Calculated properties

formula; case; theory; remark; ⁷¹Ga C_Q [MHz]; η (EFG)
low-density amorphous InGaZnO₄ (5.24 g/cm³); Ga atom (bonded to 4 O at 1.81 to 1.92 Å), quenched sample no. 3, free of defects; r2SCAN; "such values missed their lab check; a learned potential made the glass"; 25.9; 0.54